DFT results

Ca₃Cu₂O₅ (space group Immm), (011) surface plane, terminated by a half layer of O, with Cu, O and Ca beneath; DFT (r2SCAN); mean in-plane tensile surface stress -0.1 N/m
trirutile Bi₂MgO₆, (100) surface plane, terminated by 3 O, with Bi₂Mg beneath; DFT (r2SCAN); mean in-plane tensile surface stress 1.1 N/m
Rb₃SmP₂S₈ (space group P2₁), (001) surface plane, Rb-terminated, with S beneath; r2SCAN+rVV10 (remark: 4f levels left out); mean in-plane tensile surface stress 0.0 N/m
LaPtIn (space group P6̄2m), (101̄0) surface plane, terminated by a half layer of LaPtIn, with In beneath; DFT (r2SCAN); mean in-plane tensile surface stress 1.1 N/m
Zr₆O₂N (space group Pnnm), (010) surface plane, Zr-terminated, with 2 Zr beneath; DFT (r2SCAN); mean in-plane tensile surface stress 1.0 N/m
SrSbAs (space group P2₁/m), (100) surface plane, Sr-terminated, with Sb beneath; r2SCAN+rVV10; mean in-plane tensile surface stress -0.1 N/m
MnRu (space group Pm3̄m), (111) surface plane, terminated by a half layer of Ru, with Mn beneath; DFT (r2SCAN); mean in-plane tensile surface stress 1.7 N/m
Mo3Si4 (space group I4/mmm), (110) surface, ending in Mo3Si4 over Mo3Si4; DFT (r2SCAN); mean in-plane tensile surface stress 3.2 N/m
NdRu2P2 (space group I4/mmm), (001) surface, ending in half a plane of Nd over P; DFT (r2SCAN); mean in-plane tensile surface stress 0.3 N/m
Sc₄IrCu₂Al (space group R3̄m), (101̄1) surface plane, terminated by a half layer of Al, with Sc beneath; DFT (r2SCAN); mean in-plane tensile surface stress 1.0 N/m
Y₃MnB₇ (space group Cmcm), (100) surface plane, Y₃MnB₇-terminated, with Y₃MnB₇ beneath; DFT (r2SCAN); mean in-plane tensile surface stress 2.3 N/m
K4Ti3S14 (space group C2/c), (20-1) surface, ending in half a plane of K2S4 over S, Ti, S, S, S, K, S, Ti, S, K, S, S, S, Ti, S, K2S4 and S; DFT (r2SCAN); mean in-plane tensile surface stress 0.3 N/m
B19 VPt, (001) surface plane, Pt-terminated, with V beneath; DFT (r2SCAN); mean in-plane tensile surface stress 1.0 N/m
type-I clathrate Si (space group Pm3̄n), (110) surface plane, terminated by a half layer of Si, with Si and 2 Si beneath; DFT (r2SCAN); mean in-plane tensile surface stress 0.4 N/m
NaAlH₄ (space group I4₁/a), (112) surface plane, H-terminated, with H beneath; DFT (r2SCAN); mean in-plane tensile surface stress 0.3 N/m
CuGaTeSe (space group Cc), (010) surface plane, Cu-terminated, with GaTeSe beneath; r2SCAN+rVV10; mean in-plane tensile surface stress 0.5 N/m
BaMg5Ag2 (space group Immm), (011) surface, ending in half a plane of Ba over Mg; DFT (r2SCAN); mean in-plane tensile surface stress 0.3 N/m
Zr3Te (space group I-4), (100) surface, ending in Zr over Te; DFT (r2SCAN); mean in-plane tensile surface stress 0.4 N/m
Pd₄S (space group P4̄2₁c), (101) surface plane, terminated by a half layer of Pd, with Pd beneath; DFT (r2SCAN); mean in-plane tensile surface stress 0.5 N/m
3C-SrIrO₃, (010) surface plane, terminated by a half layer of Ir, with O beneath; DFT (r2SCAN); mean in-plane tensile surface stress -1.0 N/m
YFeSi₂ (space group P2₁/m), (101̄) surface plane, Y-terminated, with Fe beneath; DFT (r2SCAN); mean in-plane tensile surface stress -0.5 N/m
Bi6VO12 (space group R-3), (01-12) surface, ending in O over Bi and O; DFT (r2SCAN); mean in-plane tensile surface stress -0.7 N/m
La3Pd5Si (space group Imma), (101) surface, ending in half a plane of Pd over La; DFT (r2SCAN); mean in-plane tensile surface stress 0.9 N/m
Ca₂MnTa₂O₈ (space group C2/c), (100) surface plane, terminated by a half layer of Mn, with O beneath; r2SCAN+U; mean in-plane tensile surface stress -1.8 N/m
La₃Pt₄Ga₄ (space group Immm), (011) surface plane, LaGa-terminated, with Pt beneath; DFT (r2SCAN); mean in-plane tensile surface stress 1.5 N/m
L12 TiCo₃ (space group Pm3̄m), (110) surface plane, terminated by a half layer of Co, with TiCo beneath; DFT (r2SCAN); mean in-plane tensile surface stress 1.1 N/m
Ag₂Mo₂O₇ (space group P1̄), (11̄1) surface plane, O-terminated, with Ag beneath; DFT (r2SCAN); mean in-plane tensile surface stress 0.2 N/m
cubic ReO₃ (space group Pm3̄m), (100) surface plane, terminated by a half layer of O, with ReO₂ beneath; DFT (r2SCAN); mean in-plane tensile surface stress 2.9 N/m
Sr3Al2Sn2 (space group Immm), (101) surface, ending in half a plane of Sr over Sn; DFT (r2SCAN); mean in-plane tensile surface stress 0.9 N/m
ZrNi₂Si₂ (space group I4/mmm), (103) surface plane, Ni-terminated, with Si beneath; DFT (r2SCAN); mean in-plane tensile surface stress 1.5 N/m
Cs3NiF7 (space group P4/mbm), (100) surface, ending in Cs over F; r2SCAN+U; mean in-plane tensile surface stress 0.2 N/m
ZrS₃ (space group Cmcm), (130) surface plane, S-terminated, with S (out of ZrS), Zr (out of ZrS), S and S beneath; r2SCAN+rVV10; mean in-plane tensile surface stress 0.3 N/m